According to Boltzmann equation in r²SCAN, Mg5SeS4 in I4/mmm has a relative coherence contribution to the lattice thermal conductivity at room temperature (BTE, r2SCAN) of 6.15 %, a κ_L,max/κ_L,min at room temperature (r2SCAN, BTE) of 1.45, a smallest principal value of the lattice thermal conductivity tensor at room temperature from the Boltzmann transport equation with r²SCAN of 5.76 W m-1 K-1, a mean ratio of phonon line width to phonon frequency at room temperature (DFT-BTE, r2SCAN) of 2.12 % and an orientation-averaged phonon thermal conductivity at room temperature from r²SCAN Boltzmann transport calculations of 7.50 W m-1 K-1.

According to r²SCAN+rVV10, quasi-harmonic to first order, Zn2GeS4 in I-42m, tetragonal has a r²SCAN linear thermal expansion coefficient α_c at room temperature of 2.5 10⁻⁶/K.